{"compound": "AgCu4Er", "space_group": "F-43m", "method": "r2SCAN", "mean onsite force constant of the erbium atoms [N/m]": 120, "mean onsite force constant of the copper atoms [N/m]": 108, "mean onsite force constant of the silver atoms [N/m]": 69}
{"compound": "rubidium hydrosulfide (RbSH)", "space_group": "P2_1/m", "method": "HSE06", "electronic contribution to the dielectric constant": 2.66, "refractive index n": 1.63, "optical birefringence": 0.068, "reflectivity below the band gap": 0.058, "optical polarizability [Å³ per formula unit]": 6.54}
{"compound": "InMgSm", "space_group": "P-62m", "system": "p-type conduction", "method": "HSE06", "thermoelectric power at 300 K and a carrier density of 1e+18 cm⁻³ [μV K⁻¹]": -11, "thermoelectric power at 300 K and a carrier density of 1e+19 cm⁻³ [μV K⁻¹]": -11, "thermoelectric power at 300 K and a carrier density of 1e+20 cm⁻³ [μV K⁻¹]": -10, "thermoelectric power at 300 K and a carrier density of 1e+21 cm⁻³ [μV K⁻¹]": 19}
{"compound": "magnesium orthostannate (Mg2SnO4)", "space_group": "Pbam", "system": "at a temperature of 600 K", "method": "r2SCAN", "frequency at which the normalised accumulated lattice thermal conductivity reaches 50% [cm⁻¹]": 100, "frequency at which the normalised accumulated lattice thermal conductivity reaches 90% [cm⁻¹]": 340}
{"compound": "strontium zinc oxysulfide (SrZnOS)", "space_group": "Cmc2_1", "method": "r2SCAN", "wavenumber of the highest-lying longitudinal polar phonon [cm⁻¹]": 604}
{"compound": "Bi2TiO5", "space_group": "Cmc21", "system": "at 300 K", "method": "r2SCAN", "frequency at which the normalised accumulated lattice thermal conductivity reaches 50% [cm⁻¹]": 38, "frequency at which the normalised accumulated lattice thermal conductivity reaches 90% [cm⁻¹]": 502}
{"compound": "chalcopyrite silver aluminium sulfide", "space_group": "I-42d", "system": "Ag(3d) photoemission peak, reference: silver, in space group 225", "method": "r2SCAN", "core-level binding energy referenced to the VBM [eV]": 367.11, "core-level ΔEb [eV]": -1.19, "initial-state CLS [eV]": -2.30, "final-state part of the XPS binding energy shift [eV]": 1.11}
{"compound": "Be3SrO4", "space_group": "P-62c", "method": "r2SCAN", "maximum thickness-shear electromechanical coupling coefficient k² [%]": 0.1, "maximum e31,f of a clamped film [C m⁻²]": 0.12, "maximum harvesting FOM (e31,f)²/(ε_0ε_r) [GPa]": 0.19}
{"compound": "SrCeN2", "space_group": "R-3m", "method": "r2SCAN", "static dielectric constant": 61.3}
{"compound": "Ga3AlN4", "space_group": "Pm", "method": "r2SCAN", "isochoric specific heat capacity (298 K) [J/(g K)]": 0.461}
{"compound": "gamma-tristrontium tungstate", "system": "CB electrons", "method": "r2SCAN+SOC", "thermoelectric power at 600 K and a carrier density of 1e+18 cm⁻³ [μV K⁻¹]": -684, "thermoelectric power at 600 K and a carrier density of 1e+19 cm⁻³ [μV K⁻¹]": -486, "thermoelectric power at 600 K and a carrier density of 1e+20 cm⁻³ [μV K⁻¹]": -288, "thermoelectric power at 600 K and a carrier density of 1e+21 cm⁻³ [μV K⁻¹]": -87}
{"compound": "Mn4Be3Si3O12Se", "space_group": "P-43n", "system": "at a temperature of 600 K", "method": "r2SCAN+U", "frequency at which the normalised accumulated lattice thermal conductivity reaches 50% [cm⁻¹]": 51, "frequency at which the normalised accumulated lattice thermal conductivity reaches 90% [cm⁻¹]": 152}
{"compound": "Bi2CaS4", "space_group": "Pnma", "method": "r2SCAN+rVV10", "square root of the a-axis mean-square displacement of S at 298 K [angstrom]": 0.112, "RMS atomic displacement (S, b axis, 298 K) [angstrom]": 0.097, "r.m.s. amplitude of thermal vibration of S along the c-axis at T = 298 K [angstrom]": 0.119}
{"compound": "sodium thiocyanate (NaSCN)", "space_group": "Pnma", "method": "r2SCAN", "static dielectric constant": 4.7}
{"compound": "Hf6Ru7Ga16", "space_group": "Fm-3m", "method": "r2SCAN", "B0 [GPa]": 156}
{"compound": "AlB2-type VB2", "space_group": "P6/mmm", "method": "r2SCAN", "unscreened plasma frequency [eV]": 6.2, "rms Fermi velocity [×10⁶ m/s]": 0.53, "electron–phonon coupling-weighted log-average phonon energy ħω_log [meV]": 44, "λ-weighted rms phonon frequency √⟨ω²⟩ [meV]": 54, "λ⟨(ħω)²⟩ [meV²]": 900, "median phonon energy weighted by α²F(ω)/ω [meV]": 36}
{"compound": "ScCuBi2S5", "space_group": "Cmc2_1", "method": "r2SCAN", "remark": "without LO-TO splitting", "highest phonon wavenumber at q = 0 (without LO–TO splitting) [cm⁻¹]": 331}
{"compound": "Sr(N3)2", "space_group": "Fddd", "system": "electrons", "method": "HSE06+SOC", "maximum PF/τ at 300 K [×10¹⁰ W/(m K² s)]": 4.6, "maximum PF/τ at 600 K [×10¹⁰ W/(m K² s)]": 12, "maximum PF/τ at 900 K [×10¹⁰ W/(m K² s)]": 21}
{"compound": "Ca2Rb2Si3O9", "space_group": "Pc", "method": "r2SCAN", "elastic constant C44 [GPa]": 32.9, "elastic constant C55 [GPa]": 29.9, "elastic constant C66 [GPa]": 29.3, "elastic constant C15 [GPa]": 0.4, "elastic constant C25 [GPa]": -8.1, "elastic constant C35 [GPa]": -5.9}
{"compound": "bismuth indate (BiInO3)", "space_group": "R3c", "system": "p-type conduction", "method": "r2SCAN+SOC", "thermoelectric power at 900 K and a carrier density of 1e+18 cm⁻³ [μV K⁻¹]": 862, "thermoelectric power at 900 K and a carrier density of 1e+19 cm⁻³ [μV K⁻¹]": 664, "thermoelectric power at 900 K and a carrier density of 1e+20 cm⁻³ [μV K⁻¹]": 465, "thermoelectric power at 900 K and a carrier density of 1e+21 cm⁻³ [μV K⁻¹]": 266}
{"compound": "Cu3S2", "space_group": "P-42_1m", "system": "Cu(2p) photoemission peak, reference: copper, in space group 225", "method": "r2SCAN", "core-level binding energy referenced to the Fermi level [eV]": 932.25, "core-level ΔEb [eV]": -0.45, "initial-state CLS [eV]": -0.47, "final-state part of the XPS binding energy shift [eV]": 0.02}
{"compound": "VRbP2S7", "space_group": "C2", "system": "at a temperature of 300 K", "method": "r2SCAN+rVV10", "median vg (heat carriers, highest-κ direction) [km/s]": 1.3, "κ-weighted median phonon lifetime for transport along the most conductive direction [ps]": 2.0}
{"compound": "CuSiAsS", "space_group": "R3m", "method": "r2SCAN", "remark": "signs depend on the cell's orientation", "piezoelectric strain coefficient d15 [pC/N]": -0.9, "piezoelectric strain coefficient d22 [pC/N]": -1.1, "piezoelectric strain coefficient d31 [pC/N]": -0.5, "piezoelectric strain coefficient d33 [pC/N]": 0.5}
{"compound": "TeSe3O", "space_group": "P1", "method": "r2SCAN and r2SCAN+rVV10", "remark": "signs depend on the cell's orientation", "EO coefficient r41 [pm/V]": -1.00, "EO coefficient r12 [pm/V]": 0.99, "EO coefficient r63 [pm/V]": -0.49, "EO coefficient r53 [pm/V]": -0.48, "EO coefficient r31 [pm/V]": -0.36, "EO coefficient r61 [pm/V]": 0.01}